Simulation summary

Hf6Zr2N in Fm-3m, (111) surface, 15.4 Å film by MACE-MPA-0 (machine-learned potential) → E_surf 1.54 J m⁻²
intermetallic Ta5Mo3 in Pmm2, no. 25 by r2SCAN → electronic DOS in a window of about ±0.4 eV centered on the Fermi energy 0.865 states/eV per atom